DD-PBE0 on HSE06 geometries gives the point defect Os_Al in wurtzite AlN (charge +2, spin 1/2, about Cs symmetry, nucleus: Al with 4 N at 1.85 to 1.97 Å, 3.15 Å from the atom with the most spin, mean of 2 alike) (remark: the isotropic part lacks core polarization) an a_iso(²⁷Al) of 13.0 MHz and a b(²⁷Al) = (A_∥ − A_iso)/2 of 2.21 MHz.